First-principles data

ordered PtSe₀.₇₅S₀.₂₅ [Pm3̄m, No. 221] | WC | density of states within about 0.4 eV of the Fermi level: 0.516 states/eV per atom
Nb13Rh3 [Amm2], Ag substituting for Rh (next to 12 Nb and 2 Rh), 1 in 6 | PBEsol | density of states within about 0.4 eV of the Fermi level: 0.841 states/eV per atom
strontium hafnium lead oxide (Sr₂HfPbO₆) [P2₁/c, No. 14], (010) surface plane, t_film = 11.8 Å | r²SCAN | surface energy: 1.23 J/m²
Ta-W-Mo compound TaW₂Mo [P4mm, No. 99] | r2SCAN+D3(BJ)-ATM | density of states within about 0.2 eV of the Fermi level: 0.386 states/eV per atom | mean Fermi velocity: 7.719 10⁵ m/s
KGeNO [Pca2₁, No. 29], (100) surface plane, t_film = 14.4 Å | PBEsol | surface energy: 0.87 J/m²
rhodium platinum silicide (RhPtSi) [F4̄3m, No. 216] | PBEsol | density of states within about 0.4 eV of the Fermi level: 0.325 states/eV per atom
Ba3PdO4 [I4/mmm] | TASK | median energy of the optical transitions: 7.981 eV
MgAuP [P3m1], neutral Mg-on-Au antisite (3-fold site), 24-atom cell, from the pure elements | rSCAN (remark: doubtful: it includes the strain energy of another functional's geometry) | formation energy: -0.61 eV
IrAsTe [P2₁3, No. 198] | HSE06 | volume: 19.6 Å³ per atom
ordered In₀.₈Ga₀.₂P [I4̄, No. 82], (100) surface plane, t_film = 18.3 Å | r2SCAN+D3(BJ)-ATM | ionization potential: 4.76 eV
Ru-Co-Cu-Al compound RuCo₃CuAl₃ [P4mm, No. 99] | r²SCAN | lattice constant a: 3.003 Å | lattice constant c: 10.93 Å
ordered Mg₀.₅Zn₀.₅S [Pnma, No. 62], (010) surface plane, t_film = 5.5 Å | PBEsol | electron affinity: 3.56 eV
Ca-Pd-Bi compound Ca₂Pd₂Bi [C2/c, No. 15], (100) surface plane, t_film = 4.9 Å | r²SCAN | work function: 2.86 eV
Ru-Ta-Mo-Ni compound Ru₆Ta₃Mo₃Ni₄ [Fmm2, No. 42] | MACE-MPA-0 (machine-learned potential) | shear modulus (Hill average): 83.83 GPa | Young's modulus (Hill average): 225.8 GPa | highest zone-centre vibration of the computed cell: 205.1 cm⁻¹ | energy of mixing from Ru3Mo3Ni2 and Ru3Ta3Ni2 in the P4mm structure: -25.53 meV/atom | Poisson's ratio (Hill average): 0.347 | longitudinal speed of sound in a polycrystal: 5.396 km/s
YSc4N5 [C2/m], (100) surface, 4.6 Å film | MACE-MPA-0 (machine-learned potential) | surface energy: 2.58 J/m²
ordered InAs₀.₂₅Sb₀.₇₅ [I4̄2m, No. 121], V(As)×, 32-atom supercell, referenced to the pure elements | SevenNet-l3i5 (machine-learned potential) | formation energy: 1.92 eV